[PBEsol] HfTa3C4 (Pm-3m): volume = 11.2 Å³ per atom